First-principles data

Within rev-vdW-DF2 on r²SCAN+rVV10 geometries, one Kr atom in amorphous SiOCN (hydrogen content 11 at.%, cell composition Si₄₀O₄₀N₁₈C₁₀H₁₄) (remark: not checked against measurements; the glass is a bond-switching model) is found to have a solution energy at the lowest site (from the free gas, negative if bound, median over 5 cells) of -0.32 eV.

Within DFT-HSE06, a rhenium interstitial (Reᵢ) in silicon (Si) (charge -1, spin 1, about Td symmetry, nucleus: Si with 4 Si at 2.31 to 2.39 Å and 1 Re at 2.46 Å, 2.46 Å from the atom with the most spin, mean of 4 alike) (remark: sensitive to the k-mesh; the isotropic part lacks core polarization) is found to have an isotropic ²⁹Si hyperfine coupling a of -8.34 MHz and an axial ²⁹Si hyperfine coupling b (A∥ = a + 2b) of 4.65 MHz.

the gas-phase dissociative electron attachment e⁻ + EtCHO → CH3CHCHO⁻ + H (parent molecule: propanal) was studied in ωB97M-V//ωB97X-D3(BJ) (remark: not checked against measurements), where its thermochemical threshold energy at 0 K equals 2.25 eV.

Within DFT-PBEsol, wurtzite ZnO with Li on 16.7% of the cation sites and In on 16.7% of the cation sites (stress-free, one quasi-random Zn32Li8In8O48 cell) (remark: not checked against measurements) is found to have a lattice constant a of 3.285 Å and a lattice constant c of 5.174 Å.